First-principles data

## clean TiN(100), reaction MoCl5 → MoCl4* + Cl* at a full inhibitor layer of butanoic acid (bound by nPrCOOH → C4H7O2* + ½ H2; 5.6 per nm²), 1.78 nm² cell
optB88-vdW//r2SCAN+rVV10 results
remark: not checked against measurements; an unconfirmed saddle
transition-state energy relative to the separated reactants: 0.67 eV
inhibitor-induced shift in transition-state energy (inhibited minus uninhibited surface, each at its best site): 5.73 eV

## hydroxylated monoclinic HfO₂(1̄11) surface with 2.3 terminal and 2.3 bridging OH groups per nm², MoCl5 adsorbed on a full inhibitor layer of (dimethylamino)trimethylsilane (bound by SiMe3(NMe2) + H* → SiC3H9* + C2H7N; 3.1 per nm²), 1.31 nm² cell
r2SCAN+rVV10 results
remark: not checked against measurements
molecular adsorption energy, E(surface + molecule) − E(surface) − E(molecule): -0.46 eV

## methylated amorphous SiO₂ with 2.8 × 10¹⁴ Si-CH₃/cm² and 1.4 × 10¹⁴ OH/cm² (SiOCH model), reaction OH* + PhPO3H2 → C6H6O3P* + H2O (PhPO3H2 = phenylphosphonic acid), 1.45 nm² cell
r2SCAN+rVV10 results
remark: this method missed its lab check on barriers; a higher saddle may lie on the way; one patch of a glass that a learned potential made; the slab may have a lower form
surface reaction barrier starting from the adsorbed state: 0.95 eV
transition-state energy relative to the separated reactants: -0.48 eV

## bare Ru(0001) surface, reaction CCTBA → C12H9Co2O6* + H* (by C-H scission; CCTBA = dicobalt hexacarbonyl tert-butylacetylene) at a full inhibitor layer of butanethiol (bound by BuSH → C4H9S* + ½ H2; 5.7 per nm²), 1.57 nm² cell, gas at 10 Pa
transition-state theory on r2SCAN+rVV10 results
remark: not checked against measurements; a surface atom is drawn up, over an unknown barrier; from a constrained structure, not a true saddle; the final products' energy is unknown; with estimated vibrations
log10 of the site-normalized net reaction rate in s⁻¹ at 150 °C, with competing channels neglected: -71.3
log10 of the site-normalized net reaction rate in s⁻¹ at 250 °C, with competing channels neglected: -58.8
log10 of the site-normalized net reaction rate in s⁻¹ at 350 °C, with competing channels neglected: -50.2

## bare W(110) surface, reaction W-[C4H11Si]* + MoCl5 → W-MoCl4* + [C4H11Si]Cl at a full inhibitor layer of butylsilane (bound by SiH3(nBu) → SiC4H11* + ½ H2; 4.7 per nm²), 1.48 nm² cell, gas at 10 Pa
transition-state theory on r2SCAN+rVV10 results
remark: not checked against measurements; from a constrained structure, not a true saddle; the top is only an upper limit; the top may be a constrained point on the way into the layer; with estimated vibrations
log10 γ (γ = reaction probability per collision) at 400 °C: -1.1